Computed values

Crystal	Symmetry	System	Theory	Bulk modulus K [GPa]	lab value
CaTi3O7	Pnma	-	r2SCAN+U	46	-
SnSiSe4	I-4, no. 82	-	r2SCAN	18	-
Ag2Zn2TeO6	C2/m	-	r2SCAN	77	-
NaAg3O2	Ibam	-	r2SCAN	69	-
ZnTi2C MAX phase	-	-	LDA	143	-
Pd3Mg2Y3	Cmcm, no. 63	-	r2SCAN	74	-
AlCo2Gd2C	Immm, no. 71	-	r2SCAN	109	-
rock salt SrO	Fm-3m, no. 225	-	r2SCAN	94	bulk modulus = 91 GPa
Ir7NiCo24Sc16	C2/m, no. 12	-	r2SCAN	156	-
pyrochlore Hg2Sb2O7	-	-	PBEsol	164	-
Nb	Im-3m	no spin	r2SCAN	176	Nb (Im-3m): bulk modulus = 170.2 GPa (300 K)
GaAlSb2	I-42d	-	r2SCAN	55	-
PdDy2Ge	P2_1/m, no. 11	-	r2SCAN	89	-
Sc3SbSe2	Immm, no. 71	-	r2SCAN	80	-
Cd4GeSe6	Cc, no. 9	-	r2SCAN+rVV10	38	-
FeO	I4/mmm, no. 139	-	r2SCAN+U	160	FeO (wüstite, Fm-3m): bulk modulus = 154 GPa (isothermal, high-pressure XRD)